Relaxed structures from a DFT study of Si(OEt)4 adsorbed on fluorinated bixbyite Y2O3(111), with 3.1 bridging F per nm²

They can include metastable forms and reference structures, such as a clean host or a free molecule. Learned potentials proposed many of the starting structures, and made any amorphous part.

A slab (C8F12H20O70SiY48), relaxed in r2SCAN+rVV10 with the first 43 atoms held:
159
Lattice="14.9658 0 0 -7.4829 12.9608 0 0 0 33" pbc="T T F"
F 4.047 0.017 5.001
F 12.923 3.493 5
F 5.474 9.456 5.006
F 0.049 6.609 5.212
F -1.782 9.61 5.212
F 1.732 9.696 5.212
O 3.622 6.319 5.573
O -3.82 6.661 5.574
O 0.197 12.935 5.573
O 10.936 0.109 5.799
O 9.258 3.16 5.781
O 2.113 3.43 5.799
O 5.593 3.358 5.781
O 7.597 6.435 5.781
O 9.4 9.412 5.8
Y -1.974 5.538 6.064
Y 3.67 8.479 6.064
Y -1.698 11.896 6.064
Y 3.773 2.04 6.223
Y 7.346 2.067 6.154
Y 11.31 2.242 6.223
Y 9.499 5.325 6.154
Y 5.602 5.561 6.154
Y 7.366 8.671 6.223
Y 0 8.637 6.348
Y 1.764 5.469 6.401
Y -3.626 8.694 6.401
Y 1.86 11.75 6.401
Y 0.272 2.369 6.498
Y -5.563 11.536 6.499
Y 5.291 12.004 6.497
O 1.866 0.789 6.745
O 13.347 1.215 6.743
O 7.237 10.947 6.746
O 5.519 0.789 7.097
O 11.52 4.381 7.097
O -0.263 4.499 7.071
O 5.409 7.783 7.095
O 3.713 10.479 7.072
O -3.451 10.934 7.072
O -1.658 7.551 7.281
O 1.77 7.746 7.28
O -0.112 10.617 7.281
O 7.593 2.304 8.32
O 5.697 5.221 8.308
O 9.164 5.384 8.305
O 11.022 1.936 8.478
O 3.659 2.433 8.471
O 7.764 8.581 8.453
O 2.039 5.151 8.614
O -4.041 8.612 8.61
O 1.993 12.158 8.625
O 0.249 2.14 8.713
O -5.75 11.673 8.715
O 5.508 12.101 8.708
Y 2.12 0.935 9.094
Y 13.094 1.358 9.089
Y 7.236 10.655 9.089
Y 5.644 1.34 9.207
Y 10.969 4.185 9.193
Y 5.827 7.405 9.185
Y 0 4.326 9.283
Y -3.742 10.792 9.291
Y 3.737 10.8 9.28
Y 7.485 4.307 9.376
Y 9.13 1.211 9.529
Y 3.966 4.434 9.468
Y 1.854 7.302 9.498
Y 9.333 7.299 9.45
Y -2.114 7.683 9.504
Y 0.218 10.94 9.504
O -0.238 6.482 9.878
O 1.975 9.532 9.862
O -1.764 9.904 9.875
O 4.034 0.016 9.994
O 12.934 3.477 9.974
O 5.493 9.453 9.985
O 3.907 6.709 10.145
O 7.209 0.05 10.212
O 11.305 6.198 10.166
O 5.801 3.228 10.429
O 9.264 3.376 10.441
O 7.405 6.34 10.357
O 13.188 0.868 11.328
O 1.638 1.103 11.321
O 7.615 10.985 11.324
O 0.263 4.122 11.489
O 9.461 7.859 11.546
O -4.051 10.671 11.503
O 3.829 11.166 11.459
O 3.404 4.297 11.576
O 9.509 0.834 11.671
O 1.605 7.491 11.814
O -1.848 7.8 11.829
O 0.164 10.591 11.818
Y -0.214 6.245 12.122
Y 2.196 9.672 12.104
Y -1.995 9.997 12.118
Y -1.739 3.165 12.167
Y 5.634 9.864 12.183
Y -3.847 12.91 12.198
Y -7.478 12.957 12.251
Y 3.602 6.486 12.364
Y -3.745 6.591 12.381
Y 1.918 3.085 12.543
Y 7.634 6.598 12.504
Y 9.185 9.73 12.54
Y 0.152 12.734 12.493
Y 11.332 0.129 12.557
Y 9.428 3.059 12.634
Y 5.331 3.465 12.573
O 5.639 5.661 12.747
O -2.084 5.195 12.818
O 4.007 8.598 12.811
O 9.4 5.28 12.873
O -1.945 12.12 12.867
O 3.764 1.981 13.048
O 11.4 2.323 13.022
O 7.207 2.127 13.063
O 7.298 8.695 13.063
F -0.057 2.031 13.402
F 2.106 11.587 13.42
F 5.761 11.895 13.413
F -5.687 12.002 13.399
F 1.771 5.252 13.518
F -3.898 8.732 13.541
O 8.288 0.662 14.603
Si 7.316 2.172 14.738
O 6.333 3.639 14.707
H 3.774 4.587 14.901
O 8.771 2.989 15.083
H 10.913 4.531 15.118
H 3.443 12.468 15.105
H 10.751 1.298 15.247
H 4.022 0.488 15.309
H 8.458 5.017 15.369
H -1.159 12.498 15.467
C 10.481 0.329 15.674
C 8.969 0.178 15.759
H 3.95 3.051 15.773
C 4.21 4.11 15.786
C 5.715 4.279 15.816
H 5.974 5.344 15.774
O 6.332 1.561 15.922
C 8.929 4.169 15.876
H 1.225 12.087 15.907
C 10.404 4.426 16.079
C 5.944 0.231 16.222
C 4.433 0.149 16.263
H -3.373 12.082 16.445
H 8.608 0.73 16.633
H 10.871 3.602 16.622
H 10.924 0.273 16.671
H 6.106 3.866 16.749
H 3.751 4.584 16.656
H 10.55 5.345 16.652
H 8.427 4.022 16.837
H 4.028 0.784 17.054
H -1.111 12.908 17.192

A slab (C8F12H20O70SiY48), relaxed in r2SCAN+rVV10 with the first 43 atoms held:
159
Lattice="14.9658 0 0 -7.4829 12.9608 0 0 0 33" pbc="T T F"
F 4.047 0.017 5.001
F 12.923 3.493 5
F 5.474 9.456 5.006
F 0.049 6.609 5.212
F -1.782 9.61 5.212
F 1.732 9.696 5.212
O 3.622 6.319 5.573
O -3.82 6.661 5.574
O 0.197 12.935 5.573
O 10.936 0.109 5.799
O 9.258 3.16 5.781
O 2.113 3.43 5.799
O 5.593 3.358 5.781
O 7.597 6.435 5.781
O 9.4 9.412 5.8
Y -1.974 5.538 6.064
Y 3.67 8.479 6.064
Y -1.698 11.896 6.064
Y 3.773 2.04 6.223
Y 7.346 2.067 6.154
Y 11.31 2.242 6.223
Y 9.499 5.325 6.154
Y 5.602 5.561 6.154
Y 7.366 8.671 6.223
Y 0 8.637 6.348
Y 1.764 5.469 6.401
Y -3.626 8.694 6.401
Y 1.86 11.75 6.401
Y 0.272 2.369 6.498
Y -5.563 11.536 6.499
Y 5.291 12.004 6.497
O 1.866 0.789 6.745
O 13.347 1.215 6.743
O 7.237 10.947 6.746
O 5.519 0.789 7.097
O 11.52 4.381 7.097
O -0.263 4.499 7.071
O 5.409 7.783 7.095
O 3.713 10.479 7.072
O -3.451 10.934 7.072
O -1.658 7.551 7.281
O 1.77 7.746 7.28
O -0.112 10.617 7.281
O 7.573 2.324 8.303
O 5.682 5.23 8.312
O 9.155 5.411 8.308
O 11.034 1.945 8.456
O 3.65 2.439 8.476
O 7.763 8.572 8.467
O 2.047 5.152 8.629
O -4.042 8.606 8.62
O 1.996 12.152 8.609
O 0.247 2.142 8.71
O -5.744 11.666 8.71
O 5.503 12.106 8.71
Y 2.117 0.934 9.087
Y 13.096 1.365 9.089
Y 7.237 10.658 9.083
Y 5.628 1.355 9.191
Y 10.982 4.208 9.186
Y 5.818 7.404 9.2
Y 0 4.326 9.286
Y -3.735 10.785 9.286
Y 3.736 10.806 9.284
Y 7.468 4.32 9.37
Y 9.141 1.225 9.454
Y 3.974 4.439 9.522
Y 1.884 7.29 9.516
Y 9.328 7.301 9.473
Y -2.098 7.686 9.514
Y 0.234 10.941 9.499
O -0.218 6.486 9.892
O 1.981 9.523 9.878
O -1.743 9.908 9.877
O 4.03 0.006 9.978
O 12.927 3.48 9.986
O 5.484 9.47 9.969
O 7.203 0.06 10.165
O 11.32 6.21 10.172
O 3.93 6.688 10.205
O 5.783 3.236 10.411
O 9.273 3.388 10.37
O 7.346 6.314 10.432
O 13.19 0.88 11.324
O 1.638 1.099 11.312
O 7.623 11.004 11.304
O 9.561 0.838 11.547
O 0.269 4.091 11.476
O -4.029 10.642 11.502
O 3.783 11.156 11.486
O 9.461 7.838 11.575
O 3.474 4.305 11.664
O -1.823 7.817 11.847
O 0.203 10.649 11.82
O 1.623 7.489 11.855
Y -0.202 6.22 12.137
Y 2.188 9.685 12.11
Y -1.941 10.022 12.11
Y 0 0.004 12.246
Y -1.76 3.154 12.187
Y 5.637 9.878 12.162
Y -3.875 12.873 12.172
Y -3.715 6.591 12.399
Y 0.109 12.898 12.381
Y 11.321 0.15 12.538
Y 1.937 3.082 12.542
Y 9.369 3.052 12.514
Y 3.543 6.466 12.492
Y 9.19 9.736 12.541
Y 5.432 3.235 12.615
Y 7.728 6.616 12.589
O -2.06 5.192 12.82
O 4.019 8.605 12.759
O -1.937 12.164 12.815
O 7.374 2.146 12.877
O 9.464 5.26 12.854
O 3.764 1.915 13.029
O 7.3 8.733 13.031
O 11.36 2.304 13.059
O 5.702 5.482 13.163
F -0.054 2.029 13.403
F 5.755 11.901 13.395
F -5.697 11.986 13.393
F 1.651 5.227 13.5
F 2.039 11.949 13.534
F -3.946 8.699 13.58
H 1.914 7.817 14.648
O 4.215 6.432 14.785
O 5.644 3.819 14.896
Si 5.684 5.537 14.933
O 7.197 6.288 14.868
H 5.372 1.131 15.049
H 4.261 8.438 15.185
H 7.271 2.686 15.411
H 8.618 7.601 15.483
H 9.518 5.261 15.645
C 3.825 7.534 15.618
C 2.318 7.647 15.653
C 6.287 2.929 15.826
C 8.029 6.786 15.922
C 5.474 1.667 15.995
H 1.858 6.735 16.036
H 2.021 8.487 16.285
H 4.472 1.893 16.362
C 8.935 5.702 16.457
O 5.669 5.613 16.643
H 4.231 7.397 16.619
H 5.967 1.008 16.714
H 7.401 7.204 16.708
H 6.433 3.449 16.773
H 8.343 4.921 16.937
H 3.638 5.404 17.023
H 9.624 6.115 17.197
H 4.62 4.017 17.446
C 4.615 5.115 17.435
C 4.761 5.636 18.85
H 4.72 6.727 18.867
H 5.722 5.329 19.267
H 3.965 5.25 19.49

A slab (C8F12H20O70SiY48), relaxed in r2SCAN+rVV10 with the first 43 atoms held:
159
Lattice="14.9658 0 0 -7.4829 12.9608 0 0 0 33" pbc="T T F"
F 4.047 0.017 5.001
F 12.923 3.493 5
F 5.474 9.456 5.006
F 0.049 6.609 5.212
F -1.782 9.61 5.212
F 1.732 9.696 5.212
O 3.622 6.319 5.573
O -3.82 6.661 5.574
O 0.197 12.935 5.573
O 10.936 0.109 5.799
O 9.258 3.16 5.781
O 2.113 3.43 5.799
O 5.593 3.358 5.781
O 7.597 6.435 5.781
O 9.4 9.412 5.8
Y -1.974 5.538 6.064
Y 3.67 8.479 6.064
Y -1.698 11.896 6.064
Y 3.773 2.04 6.223
Y 7.346 2.067 6.154
Y 11.31 2.242 6.223
Y 9.499 5.325 6.154
Y 5.602 5.561 6.154
Y 7.366 8.671 6.223
Y 0 8.637 6.348
Y 1.764 5.469 6.401
Y -3.626 8.694 6.401
Y 1.86 11.75 6.401
Y 0.272 2.369 6.498
Y -5.563 11.536 6.499
Y 5.291 12.004 6.497
O 1.866 0.789 6.745
O 13.347 1.215 6.743
O 7.237 10.947 6.746
O 5.519 0.789 7.097
O 11.52 4.381 7.097
O -0.263 4.499 7.071
O 5.409 7.783 7.095
O 3.713 10.479 7.072
O -3.451 10.934 7.072
O -1.658 7.551 7.281
O 1.77 7.746 7.28
O -0.112 10.617 7.281
O 7.593 2.323 8.309
O 5.711 5.236 8.303
O 9.172 5.42 8.313
O 11.026 1.948 8.468
O 3.652 2.428 8.456
O 7.771 8.576 8.475
O 2.044 5.152 8.608
O -4.043 8.608 8.629
O 1.993 12.155 8.621
O 0.252 2.136 8.711
O -5.749 11.671 8.711
O 5.494 12.098 8.709
Y 2.12 0.932 9.09
Y 13.095 1.359 9.082
Y 7.235 10.657 9.087
Y 5.638 1.341 9.186
Y 10.987 4.216 9.201
Y 5.843 7.405 9.189
Y 0.008 4.317 9.283
Y -3.734 10.793 9.286
Y 3.726 10.798 9.286
Y 7.491 4.329 9.371
Y 9.143 1.228 9.475
Y 3.975 4.427 9.453
Y 1.876 7.283 9.498
Y 9.342 7.295 9.521
Y -2.11 7.68 9.516
Y 0.224 10.932 9.514
O -0.225 6.479 9.878
O 1.97 9.511 9.876
O -1.754 9.903 9.892
O 4.034 0.021 9.986
O 12.943 3.472 9.969
O 5.475 9.463 9.979
O 7.203 0.049 10.174
O 11.312 6.209 10.205
O 3.934 6.688 10.162
O 5.781 3.231 10.37
O 9.279 3.439 10.437
O 7.395 6.332 10.409
O 13.202 0.853 11.303
O 1.65 1.093 11.325
O 7.616 10.988 11.313
O 0.287 4.102 11.485
O 3.427 4.256 11.545
O -4.074 10.679 11.476
O 3.748 11.123 11.503
O 9.54 0.845 11.576
O 9.475 7.796 11.663
O 1.639 7.455 11.819
O 0.201 10.628 11.848
O -1.807 7.807 11.855
Y -0.188 6.219 12.111
Y 2.168 9.624 12.109
Y -1.994 10.022 12.137
Y -1.745 3.137 12.161
Y 5.604 9.874 12.173
Y -3.871 12.903 12.187
Y -7.48 12.954 12.246
Y 3.632 6.411 12.379
Y 0.083 12.88 12.401
Y 11.319 0.127 12.54
Y 1.953 3.077 12.538
Y 5.443 3.315 12.514
Y -3.653 6.656 12.491
Y 9.184 9.739 12.541
Y 9.35 2.958 12.595
Y 7.568 6.635 12.613
O -2.039 5.174 12.766
O 4.021 8.55 12.814
O -1.956 12.145 12.82
O 7.31 2.134 12.856
O 5.655 5.496 12.866
O 11.399 2.266 13.03
O 7.26 8.738 13.032
O 3.798 1.966 13.058
O 9.385 5.28 13.164
F -0.056 2.022 13.395
F 5.745 11.897 13.393
F -5.698 11.989 13.403
F 1.846 5.216 13.532
F -3.781 8.918 13.498
F 2.024 12.028 13.582
H -1.681 7.43 14.631
O 10.938 6.114 14.784
O 9.34 3.588 14.883
Si 9.435 5.274 14.934
O 7.947 6.135 14.89
H 5.683 7.6 15.014
H -2.309 5.1 15.237
H 6.191 5.196 15.371
H 8.944 1.712 15.54
H 11.432 2.146 15.608
C -2.886 5.94 15.634
C -2.044 7.197 15.638
C 6.849 5.958 15.802
C 9.371 2.634 15.952
C 6.089 7.254 15.966
H -2.619 8.059 15.983
H -1.178 7.062 16.29
C 10.78 2.396 16.447
H 6.737 8.041 16.358
O 9.505 5.274 16.645
H -3.215 5.69 16.642
H 5.26 7.108 16.663
H 8.722 2.979 16.758
H 7.23 5.584 16.752
H 11.161 3.291 16.939
H 10.28 7.167 17.004
H 10.791 1.574 17.167
C 9.544 6.458 17.409
H 8.578 6.98 17.372
C 9.881 6.117 18.846
H 10.858 5.633 18.909
H 9.138 5.431 19.255
H 9.901 7.017 19.464

A slab (C8F12H20O70SiY48), relaxed in r2SCAN+rVV10 with the first 43 atoms held:
159
Lattice="14.9658 0 0 -7.4829 12.9608 0 0 0 33" pbc="T T F"
F 4.047 0.017 5.001
F 12.923 3.493 5
F 5.474 9.456 5.006
F 0.049 6.609 5.212
F -1.782 9.61 5.212
F 1.732 9.696 5.212
O 3.622 6.319 5.573
O -3.82 6.661 5.574
O 0.197 12.935 5.573
O 10.936 0.109 5.799
O 9.258 3.16 5.781
O 2.113 3.43 5.799
O 5.593 3.358 5.781
O 7.597 6.435 5.781
O 9.4 9.412 5.8
Y -1.974 5.538 6.064
Y 3.67 8.479 6.064
Y -1.698 11.896 6.064
Y 3.773 2.04 6.223
Y 7.346 2.067 6.154
Y 11.31 2.242 6.223
Y 9.499 5.325 6.154
Y 5.602 5.561 6.154
Y 7.366 8.671 6.223
Y 0 8.637 6.348
Y 1.764 5.469 6.401
Y -3.626 8.694 6.401
Y 1.86 11.75 6.401
Y 0.272 2.369 6.498
Y -5.563 11.536 6.499
Y 5.291 12.004 6.497
O 1.866 0.789 6.745
O 13.347 1.215 6.743
O 7.237 10.947 6.746
O 5.519 0.789 7.097
O 11.52 4.381 7.097
O -0.263 4.499 7.071
O 5.409 7.783 7.095
O 3.713 10.479 7.072
O -3.451 10.934 7.072
O -1.658 7.551 7.281
O 1.77 7.746 7.28
O -0.112 10.617 7.281
O 7.572 2.326 8.304
O 5.685 5.231 8.314
O 9.155 5.415 8.31
O 11.033 1.943 8.456
O 3.651 2.442 8.476
O 7.765 8.571 8.47
O 2.049 5.151 8.628
O -4.044 8.607 8.621
O 1.994 12.149 8.611
O 0.246 2.139 8.709
O -5.745 11.668 8.71
O 5.503 12.105 8.711
Y 2.118 0.935 9.086
Y 13.095 1.364 9.088
Y 7.237 10.658 9.085
Y 5.628 1.359 9.191
Y 10.98 4.205 9.185
Y 5.821 7.406 9.201
Y 0 4.324 9.281
Y -3.733 10.789 9.284
Y 3.735 10.803 9.287
Y 7.47 4.321 9.373
Y 9.138 1.222 9.455
Y 3.975 4.443 9.523
Y 1.884 7.293 9.513
Y 9.331 7.302 9.48
Y -2.095 7.687 9.509
Y 0.229 10.938 9.505
O -0.215 6.483 9.882
O 1.979 9.524 9.881
O -1.748 9.907 9.88
O 4.031 0.013 9.977
O 12.925 3.478 9.984
O 5.487 9.469 9.975
O 7.2 0.06 10.167
O 11.322 6.208 10.169
O 3.93 6.691 10.199
O 5.782 3.241 10.419
O 9.272 3.383 10.368
O 7.351 6.316 10.439
O 13.192 0.879 11.324
O 1.643 1.103 11.314
O 7.628 11.003 11.307
O 0.268 4.08 11.465
O -4.04 10.659 11.491
O 3.784 11.155 11.488
O 9.556 0.835 11.55
O 9.477 7.842 11.59
O 3.477 4.309 11.669
O -1.814 7.805 11.831
O 0.195 10.644 11.826
O 1.62 7.492 11.852
Y -0.2 6.215 12.125
Y 2.184 9.688 12.118
Y -1.964 10.011 12.122
Y 0.001 0.004 12.246
Y -1.76 3.149 12.184
Y 5.635 9.873 12.173
Y -3.869 12.878 12.172
Y -3.7 6.583 12.385
Y 0.1 12.893 12.384
Y 11.319 0.146 12.538
Y 9.366 3.044 12.512
Y 1.936 3.08 12.53
Y 3.539 6.479 12.487
Y 9.194 9.748 12.54
Y 5.432 3.246 12.625
Y 7.74 6.62 12.596
O -2.053 5.187 12.822
O 9.477 5.252 12.835
O 4.018 8.607 12.769
O -1.942 12.155 12.815
O 7.365 2.149 12.88
O 3.774 1.921 13.043
O 7.308 8.733 13.037
O 11.36 2.301 13.058
O 5.688 5.548 13.177
F -0.05 2.029 13.404
F 5.758 11.903 13.396
F -5.694 11.992 13.398
F 1.609 5.226 13.479
F -3.847 8.777 13.528
F 2.038 11.943 13.532
H 1.795 7.71 14.661
O 4.071 6.233 14.784
O 5.532 3.826 14.91
Si 5.646 5.51 14.928
O 7.284 6.079 14.852
H 9.686 7.309 14.961
H 8.923 4.999 15.43
H 5.856 1.956 15.624
C 2.32 7.673 15.622
H 3.413 2.405 15.706
H 2.351 5.525 15.652
H 3.015 8.513 15.665
C 8.329 5.843 15.798
C 3.049 6.355 15.782
C 9.209 7.068 15.916
C 5.474 2.906 16.009
H 8.633 7.941 16.227
H 1.574 7.785 16.412
C 4.059 2.752 16.515
O 5.622 5.633 16.633
H 10.007 6.897 16.641
H 6.137 3.261 16.799
H 7.897 5.566 16.76
H 3.49 6.272 16.772
H 3.689 3.701 16.902
H 5.069 7.62 16.881
H 6.759 7.274 17.188
H 4.025 2.014 17.319
C 5.748 6.865 17.306
C 5.45 6.663 18.777
H 4.434 6.288 18.92
H 6.139 5.931 19.203
H 5.554 7.599 19.328

A slab (C8F12H20O70SiY48), relaxed in r2SCAN+rVV10 with the first 43 atoms held:
159
Lattice="14.9658 0 0 -7.4829 12.9608 0 0 0 33" pbc="T T F"
F 4.047 0.017 5.001
F 12.923 3.493 5
F 5.474 9.456 5.006
F 0.049 6.609 5.212
F -1.782 9.61 5.212
F 1.732 9.696 5.212
O 3.622 6.319 5.573
O -3.82 6.661 5.574
O 0.197 12.935 5.573
O 10.936 0.109 5.799
O 9.258 3.16 5.781
O 2.113 3.43 5.799
O 5.593 3.358 5.781
O 7.597 6.435 5.781
O 9.4 9.412 5.8
Y -1.974 5.538 6.064
Y 3.67 8.479 6.064
Y -1.698 11.896 6.064
Y 3.773 2.04 6.223
Y 7.346 2.067 6.154
Y 11.31 2.242 6.223
Y 9.499 5.325 6.154
Y 5.602 5.561 6.154
Y 7.366 8.671 6.223
Y 0 8.637 6.348
Y 1.764 5.469 6.401
Y -3.626 8.694 6.401
Y 1.86 11.75 6.401
Y 0.272 2.369 6.498
Y -5.563 11.536 6.499
Y 5.291 12.004 6.497
O 1.866 0.789 6.745
O 13.347 1.215 6.743
O 7.237 10.947 6.746
O 5.519 0.789 7.097
O 11.52 4.381 7.097
O -0.263 4.499 7.071
O 5.409 7.783 7.095
O 3.713 10.479 7.072
O -3.451 10.934 7.072
O -1.658 7.551 7.281
O 1.77 7.746 7.28
O -0.112 10.617 7.281
O 7.581 2.322 8.293
O 5.705 5.231 8.292
O 9.162 5.401 8.293
O 11.049 1.952 8.455
O 3.651 2.411 8.454
O 7.747 8.589 8.455
O 2.03 5.141 8.615
O -4.046 8.628 8.615
O 2.014 12.146 8.615
O 0.253 2.148 8.724
O -5.747 11.663 8.725
O 5.493 12.101 8.725
Y 2.116 0.928 9.094
Y 13.101 1.364 9.094
Y 7.23 10.66 9.094
Y 5.641 1.325 9.185
Y 10.995 4.219 9.185
Y 5.813 7.409 9.183
Y 0.005 4.334 9.315
Y 7.482 4.318 9.344
Y -3.73 10.784 9.314
Y 3.724 10.795 9.316
Y 9.155 1.233 9.432
Y 3.974 4.41 9.428
Y 9.318 7.308 9.433
Y 1.862 7.263 9.51
Y -2.126 7.71 9.508
Y 0.26 10.943 9.508
O -0.262 6.503 9.879
O 1.981 9.48 9.885
O -1.718 9.933 9.877
O 4.027 0.002 9.993
O 12.948 3.483 9.994
O 5.473 9.467 9.995
O 7.229 0.068 10.155
O 11.288 6.222 10.155
O 3.928 6.662 10.151
O 5.796 3.213 10.366
O 9.282 3.41 10.367
O 7.368 6.331 10.366
O 13.198 0.883 11.333
O 1.649 1.085 11.333
O 7.597 10.985 11.333
O 9.588 0.875 11.509
O 3.446 4.215 11.506
O 9.412 7.862 11.512
O 0.275 4.18 11.576
O -4.001 10.629 11.572
O 3.723 11.104 11.578
O 1.632 7.371 11.841
O -1.922 7.858 11.829
O 0.285 10.69 11.834
Y -0.321 6.312 12.142
Y 2.168 9.537 12.145
Y -1.855 10.074 12.135
Y -1.753 3.166 12.191
Y 5.614 9.856 12.191
Y -3.866 12.89 12.188
Y 7.481 12.959 12.263
Y 3.662 6.344 12.374
Y -3.813 6.614 12.386
Y 0.154 12.953 12.387
Y 9.377 3.081 12.515
Y 5.463 3.294 12.513
Y 7.608 6.577 12.514
Y 9.16 9.702 12.549
Y 11.302 0.173 12.555
Y 1.981 3.079 12.551
O -2.161 5.197 12.781
O 4.056 8.486 12.782
O -1.903 12.227 12.777
O 7.382 2.209 12.888
O 9.358 5.285 12.888
O 5.706 5.457 12.883
O 3.813 1.947 13.073
O 11.368 2.325 13.074
O 7.264 8.68 13.074
F -0.049 2.034 13.419
F 5.747 11.899 13.418
F -5.697 11.982 13.418
F 2.224 5.055 13.721
F -4.212 8.52 13.72
F 1.993 12.36 13.717
O -1.158 9.59 14.519
O -0.258 7.08 14.55
O 1.433 9.174 14.646
H 3.743 10.567 14.744
H -0.042 5.055 14.764
H -3.057 10.314 14.811
H 3.233 8.176 14.867
H -1.582 12.251 15.045
Si -0.019 8.589 15.139
H -2.416 5.562 15.191
C -0.317 5.894 15.405
C 2.627 8.873 15.444
C -2.144 10.222 15.401
C 3.399 10.143 15.688
C -1.657 11.563 15.888
C -1.691 5.71 15.992
H 0.455 5.987 16.17
H -2.363 9.529 16.216
H 2.794 10.9 16.189
H 4.279 9.921 16.295
H 2.316 8.404 16.379
H -0.687 11.485 16.382
H -1.695 4.817 16.622
H -1.974 6.564 16.608
H -2.375 11.969 16.605
O -0.116 8.45 16.744
H 0.977 10.07 17.448
C 0.247 9.336 17.805
H -0.649 9.881 18.114
H 1.71 8.001 18.659
C 0.804 8.532 18.955
H 0.072 7.799 19.294
H 1.049 9.191 19.789

The free adsorbate (C8H20O4Si), relaxed in r2SCAN+rVV10:
33
C8H20O4Si
Si 0.036 -0.098 -0.396
C 2.97 -1.502 -1.782
C 1.869 -1.972 -0.858
O 0.624 -1.369 -1.211
H 3.103 -0.424 -1.697
H 2.72 -1.738 -2.817
H 3.913 -1.993 -1.531
H 2.121 -1.746 0.186
H 1.732 -3.054 -0.935
C -2.505 -1.171 1.719
C -1.049 -1.561 1.584
O -0.246 -0.453 1.175
H -3.089 -2.015 2.092
H -2.614 -0.342 2.419
H -2.914 -0.871 0.754
H -0.651 -1.899 2.544
H -0.937 -2.386 0.87
C 2.636 1.364 1.477
C 1.436 1.94 0.757
O 1.085 1.141 -0.371
H 2.395 0.382 1.886
H 3.479 1.264 0.792
H 2.935 2.016 2.3
H 0.586 2.021 1.442
H 1.66 2.939 0.374
C -3.317 1.478 -1.744
C -2.045 1.473 -0.931
O -1.325 0.272 -1.204
H -3.881 2.394 -1.562
H -3.087 1.414 -2.808
H -3.944 0.626 -1.478
H -1.419 2.335 -1.187
H -2.276 1.535 0.141
